Si monovacancy on the mixed Mo–Si termination of C11b MoSi2(103), non-reconstructed surface
functional: r2SCAN + transition-state theory with r2SCAN vibrations
remark: this method missed its lab check on pure metals' adatoms; may include the magnetism of the slab's underside; uses lower magnetic states in which it wasn't relaxed; this ideal face wouldn't be stable in equilibrium
lg D_defect (D in cm²/s, 300 °C, ⊥ [010]): -17.0

palladium (Pd) (space group Fm-3m, No. 225), under (111)[-1-12] shear, all other stress components relaxed
functional: r2SCAN
remark: a lower, probably false magnetic state was set aside; past the first instability in r2SCAN
bond length d of the most stretched Pd–Pd pair at a shear strain of 10.5%: 2.856 angstrom
bond length d of the most stretched Pd–Pd pair at a shear strain of 14%: 2.901 angstrom
bond length d of the most stretched Pd–Pd pair at a shear strain of 17.5%: 2.953 angstrom
bond length d of the most stretched Pd–Pd pair at a shear strain of 21%: 3.010 angstrom
bond length d of the most stretched Pd–Pd pair at a shear strain of 21.9%: 3.024 angstrom
bond length d of the most stretched Pd–Pd pair at a shear strain of 22.8%: 3.038 angstrom

monoclinic hafnium dioxide (space group P21/c, No. 14), complex formed by the O vacancy and Sc substituting for Hf, O sublattice position coordinated by 3 Hf atoms, mean separation 2.08 Å, total spin magnetization 0 μB (charge state +1), 1 μB (charge state 0), metastable state of the 0 defect
functional: r2SCAN
remark: such barriers missed their lab check, and real ones can be far lower
Marcus electron-capture barrier, q = +1: 0.00 eV

Hf on Zn's site near the interface of amorphous HfO2 on amorphous InGaZn4O7, 4.1 Å into the amorphous InGaZn4O7 from interface 1, at a site bonded to 4 O
functional: HSE06
remark: one site in one model; shallow levels aren't counted
stable defect charge from VBM to CBM of amorphous InGaZn4O7: 2 e

pre-reactive complex of the abstraction Ti(CH3)Cl3 + H → Ti(CH2)Cl3 + H2 in the gas phase, doublet spin state
functional: PBE0-D3(BJ)//ωB97X-D3(BJ)
remark: not checked against measurements
enthalpy relative to the separated reactants at 298 K: -1.2 kJ mol⁻¹

diamond-cubic Ge (space group Fd-3m), Ga on Ge's site next to In on Ge's site, net spin 0 μB at charge 0 and 1 μB at charge -1
functional: DD-r2SCAN
remark: the pair isn't bound at some charges
total mass-weighted distortion ΔQ (0/-1): 1.63 amu^½ Å
maximum ionic displacement between the 0 and -1 charge states: 0.09 angstrom

SiO2(101) (α-cristobalite, 4.9 single silanols/nm²), loss peak (mostly the O-H stretch of weakly hydrogen-bonded OH bonded to Si; the lower in wavenumber of 2 such) in the infrared difference spectrum (after less before, reacting groups only, field normal to the surface, 20 cm-1 line width) of the step O-SiMe3* + HfCl4 → O-HfCl3* + SiMe3Cl (earlier: SiMe3(NMe2) binds at O-H and loses NMe2 as HNMe2), cell area 1.6 nm²
functional: r2SCAN+rVV10
remark: such values missed their lab check in r2SCAN+rVV10; the product may have lower forms
wave number (harmonic): 3696 1/cm

amorphous In-Zn oxide (In:Zn = 1:5), O atom (bonded to 4 Zn at 1.94 to 2.14 Å), defect-free, quenched sample 4
functional: r2SCAN
remark: such values missed their lab check; a learned potential made the glass
C_Q (e²qQ/h) of ¹⁷O: 1.30 MHz
η (EFG): 0.45

Si(100)-(2×1), with one H on each dimer atom, reaction Si-H* + Zr(NEtMe)4 → Si-NEtMe* + ZrH(NEtMe)3 (ligand's swap with surface hydrogen), 1.18 nm² cell
functional: HSE06-D3(BJ)//r2SCAN+rVV10 with a ωB97M-V cluster correction
remark: not checked against measurements; the saddle covers only part of the step
effective activation barrier E_eff (maximum height of any state above any preceding state, desorption included): 1.29 eV

amorphous Ga-Zn oxide (Ga:Zn = 1:5), O atom (bonded to 4 Zn; 3.15 Å from the defect) at an O vacancy holding one H (charge -1; as H on metal; the missing O was bonded to 4 Zn; nearest metals Zn at 1.6 Å, Zn at 1.8 Å, Zn at 2.1 Å, Zn at 2.3 Å and Zn at 3.1 Å)
functional: r2SCAN
remark: such values missed their lab check; a learned potential made the glass; it may ionize in a larger cell; metals trap two of the electrons, and in HSE06 such forms are almost never as stable as charge +1
C_Q (e²qQ/h) of ¹⁷O: -2.57 MHz
η (EFG): 0.56

HZO (HfZrO4) (space group Pc, No. 7), complex formed by the O vacancy and Sc substituting for Hf, polar orthorhombic phase, Hf and Zr in alternate (001) planes, charge +2, spin 1/2, on the O site with 2 Hf and 1 Zr at a mean 2.11 Å, about C1 symmetry, nucleus: Zr with 7 O at 2.09 to 2.22 Å, 2.17 Å from the atom with the most spin
functional: PBEsol on HSE06 geometries
remark: the isotropic part lacks core polarization
axial hyperfine parameter b of ⁹¹Zr (defined by A∥ = a + 2b): 0.36 MHz

amorphous In-Ga-Zn-O (In:Ga:Zn = 1:2:1), O atom (bonded to 2 In and 1 Ga at 1.85 to 2.11 Å), no defects, quench #6
functional: r2SCAN
remark: such values missed their lab check; a learned potential made the glass
C_Q (e²qQ/h) of ¹⁷O: 3.65 MHz
η (EFG): 0.20

adsorbate-free Cu(111), C atom (in C4H10AlO; bonded to 3 H and Al) of the adsorbed product of the step AlMe2(OiPr) → AlMe(OiPr)* + Me*, at a coverage of 1.14/nm²
functional: RPBE ΔSCF on r2SCAN+rVV10 geometries
remark: its lab check passed, but had no case like this; the product may have lower forms; the hole is probably overscreened in this small cell
C 1s core-level binding energy relative to EF (calibrated against one experimental peak): 283.73 eV

amorphous In-Ga oxide (In:Ga = 3:1), O atom (bonded to 3 In and 1 Ga; 3.56 Å from the defect) at interstitial H (charge +1; as a hydroxyl; nearest metals In at 2.6 Å, Ga at 2.6 Å, Ga at 2.7 Å, In at 2.9 Å and In at 2.9 Å)
functional: HSE06 on r2SCAN geometries
remark: such values missed their lab check; a learned potential made the glass
C_Q (e²qQ/h) of ¹⁷O: 1.16 MHz

reaction Ni(iPr-amd)2* → Ni(CH3CH(CH3)NC(CH3)NC(CH3)CH3)(iPr-amd)* + H* on Al/Ni-terminated NiAl(110) precovered with 0.6 iPr-amd per nm², 1.64 nm² cell, iPr-amd: N,N'-diisopropylacetamidinate
functional: rev-vdW-DF2
magnitude of the imaginary frequency at the transition state in the rigid-slab approximation: 964 1/cm
net Bader charge of the adsorbate at the transition state: -1.44 e

4H-silicon carbide, complex formed by the C vacancy and S substituting for C, at the h site of C and the k site of C, spin moment 0 μB in charge state +2 and 1 μB in charge state +1
functional: HISS
remark: this method missed its lab check
transition level ε(2+/+) measured from the VBM: 1.82 eV
transition level ε(2+/+) measured down from the CBM: 1.86 eV

aqueous equilibrium [TaO(OH)4(H2O)]⁻ + C3H6O3 ⇌ [Ta(C3H4O3)(OH)4]⁻ + 2 H2O, ligand, in any protonation state: L-lactate
functional: LC-ωPBE-D3(BJ)/SMD//B3LYP-D4 with no outer waters
remark: not checked against measurements, and ωB97M-V/SMD's mean absolute error on binding constants is 9.3 log units
logarithm of the equilibrium constant (log_10 K) at 25 °C: 13.0

the reaction Ni(iPr-amd)2* → Ni(CH3CH(CH3)NC(CH2)NCH(CH3)CH3)(iPr-amd)* + H* on Ni/Si-terminated NiSi(111) precovered with 2.6 H per nm², 1.54 nm² cell, iPr-amd: N,N'-diisopropylacetamidinate
functional: optB88-vdW//rev-vdW-DF2
remark: the same calculation in rev-vdW-DF2 missed its lab check on clean surfaces' barriers; the layer rearranges into a higher form than its reference, and a lower one may exist; the barrier may be far too high, as the path may not begin at the reactant's lowest pose
activation barrier relative to the adsorbed reactant: 1.73 eV

reaction Si3H8* → SiH3SiH2* + SiH3* on Si-terminated NiSi2(111) precovered with 5.2 CH2CHCH2 per nm², surface cell area 1.15 nm²
functional: harmonic transition-state theory on rev-vdW-DF2
remark: this method missed its lab check on clean surfaces' barriers; the surface itself rearranges; the layer rearranges into a higher form than its reference, and a lower one may exist; the layer has a lower arrangement that the search missed; the search may have missed a lower arrangement of the layer; no saddle, and the path may rise further
log10 of the reverse rate constant in s⁻¹ at 300 °C, per site at unit coverages: -5.4

amorphous In-Ga-O with In:Ga = 1:1, O atom (bonded to 3 In and 1 Ga; 2.87 Å from the defect) at an O vacancy holding one H (charge +1; as H on metal; the missing O was bonded to 1 In and 2 Ga; nearest metals Ga at 1.6 Å, In at 2.2 Å, Ga at 2.8 Å, In at 3.4 Å and Ga at 3.6 Å)
functional: r2SCAN
remark: not checked against measurements; a learned potential made the glass; includes a lasting rearrangement of the glass; without the cell's charged background, about 0.2 eV higher per unit of positive charge; with the core hole its sign may differ
ΔEB(O 1s, initial state) with respect to the pristine-film O average: 0.89 eV
initial-state contribution to the O 1s binding energy shift, referenced to the same atom with no defect present: 0.08 eV

amorphous In-Ga-Zn-O (In:Ga:Zn = 2:1:2), Zn atom (bonded to 4 O; to 5 O without the defect; 3.62 Å from the defect) at an O vacancy (charge +2; the missing O was bonded to 2 In and 1 Zn; nearest metals In at 1.7 Å, In at 2.4 Å, Zn at 2.8 Å, Ga at 3.1 Å and Zn at 3.5 Å)
functional: r2SCAN
remark: such values missed their lab check; a learned potential made the glass
⁶⁷Zn quadrupolar coupling constant C_Q: -21.3 MHz
η (EFG): 0.87

aqueous half-reaction [WOF2(OH)2]⁻ + H2O + e⁻ ⇌ [WF2(OH)4]²⁻
functional: PBE0-D3(BJ)/SMD//B3LYP-D4 with 12 explicit outer waters
remark: the method's mean absolute error on like measurements is 0.19 V
standard-state reduction potential referenced to SHE: -1.25 V

zinc blende boron arsenide, interstitial H, total magnetic moment 0 μB for q = +1 and 1 μB for q = 0
functional: HISS
remark: this method missed its lab check
transition level ε(+/0) measured from the VBM: 0.81 eV
transition level ε(+/0) measured down from the CBM: 1.34 eV

interstitial O in a stack of amorphous HfO2 and amorphous SiO2 between TiN(001) electrodes with 1.7 more O per nm², 10.9 Å from the electrode's outer plane at interface 2 (with the amorphous SiO2) and 0.1 Å from the boundary between the oxides, in the amorphous HfO2, 8.6×10¹³ per cm²
functional: HSE06
remark: one site in one model; the defect moves or rebonds away from this site
defect charge state q at the Fermi level of the electrode: -2 e
ΔN_Bader of the electrode due to the defect (positive for electrons gained): -0.96
shortest bond length of the O atom, to Si: 1.660 angstrom
qB(O), the net Bader charge: -1.53 e

gas-phase RhCl(CO)2···Ga(CH3)3 adduct formed prior to ligand exchange to Rh(CH3)(CO)2 and Ga(CH3)2Cl, multiplicity = 1
functional: ωB97X-D3(BJ)
Ga–Cl separation for the bond created by the reaction: 3.42 angstrom
Mayer bond order of the Ga–Cl bond formed in the reaction: 0.00

cubic scandium(III) oxide (space group Ia-3, No. 206), complex formed by the O vacancy and Al substituting for Sc, most stable geometry for each charge state
functional: r2SCAN
remark: its two charges lie on unlike sites or axes; not checked against measurements
transition level ε(2+/+) measured from the VBM: 3.01 eV
shift per unit pressure of the (+2/+1) defect level measured from the valence band edge, ET − EV: -13 meV/GPa
d(EC − ET)/dp, +2/+1 level: 21 meV/GPa

amorphous In-Ga-O with In:Ga = 2:1, O atom (neighbours Ga at 2.00 Å (which has 6 O), In at 2.09 Å (6 O), In at 2.14 Å (6 O), In at 2.24 Å (6 O)), quenched structure 3, no defects, broadening of 1 eV, energy axis shifted so the ZnO peak matches experiment
functional: LAK with a full core hole on r2SCAN geometries
remark: not checked against measurements; a learned potential made the glass
O K-edge XANES peak height (absolute cross section, peak 1 of 2): 0.89 Mb
absolute height of the 2nd of 2 peaks in the oxygen K-edge absorption spectrum: 0.83 Mb

amorphous SiO_x (x = 1.75) in a supercell of composition Si40O70, reaction Si-O + HCl → Si-Cl + H-O of one molecule with one Si-O bond, single representative bond, d(Si–O) = 1.62 Å, ∠Si–O–Si = 156°, attacked Si bonded to 3 O + 1 Si, leaving O to 2 Si
functional: r2SCAN+rVV10
remark: the glass is a bond-switching model
calculated supercell bandgap at the Γ point prior to insertion of the molecule: 4.81 eV
calculated zone-center band gap of the supercell with the intact molecule next to the reaction site: 4.88 eV
calculated transition-state band gap at Γ: 4.57 eV
calculated cell bandgap at the Γ point after the reaction: 4.75 eV

Sb-doped rutile GeO2 (P42/mnm) with 4.17% of the Ge sites substituted (1.5×10²¹ cm⁻³), neutral dopants on a regular lattice, r2SCAN cell of the dopant-free crystal, SOC off
functional: TASK on r2SCAN geometries
remark: not checked against measurements; the Fermi level is uncertain
EF − EC: 1.174 eV

amorphous In-Ga-Zn oxide (In:Ga:Zn = 3:1:1), In atom (bonded to 5 O; 3.67 Å from the defect) at an O vacancy with one H 2.8 Å away (charge -1; as H on metal; the missing O was bonded to 3 In; the metals nearest to the vacant site are In at 1.6 Å, In at 1.8 Å, In at 2.3 Å, In at 3.2 Å and Ga at 3.6 Å)
functional: LAK on r2SCAN geometries
remark: such values missed their lab check, which had only other elements; a learned potential made the glass; it may ionize in a larger cell; metals trap two of the electrons, and in HSE06 such forms are almost never as stable as charge +1
QCC C_Q for In-115: 291 MHz

AlN(0001) with a full mixed monolayer on the first-layer Al atoms (75% OH, 25% H2O), band of the Al-O stretch of OH bonded to Al (mixed with the motion of the slab's own bonds; the lower in wavenumber of 2 such; 8 modes per cell), cell area 1.0 nm²
functional: PBEsol
remark: the slab has an unscreened polarization field
intensity-weighted mean harmonic frequency: 683 1/cm

A-lanthanum(III) oxide, complex formed by Si substituting for La and N substituting for O, most stable geometry for each charge state
functional: HSE06
remark: not checked against measurements
defect relaxation volume in charge state +2 at EF = E_VBM: -2.2 Å^3
V_rel (q = +2, EF = CBM): -0.6 Å^3
∂E^f/∂ε_biax, (001) plane, tensile ε > 0, q = +2, EF = VBM: 165 meV/%
dE_f/dε for uniaxial stress ∥ [100] (ε > 0 in tension, q = +2, EF = E_VBM, min. over orientations): -73 meV/%
maximum strain derivative of the defect formation energy over orientations, uniaxial tension along [100], charge state +2, Fermi level at the VBM: 97 meV/%